Computed values

crystal	space group	theory	result
LiUSiO₅	Cc	hybrid DFT (HSE06)	computed band gap Eg 4.00 eV
BaSnGe₃O₉	P6̄c2	r²SCAN, of the electrons alone, at long wavelengths	optical index n 1.741; birefringence 0.005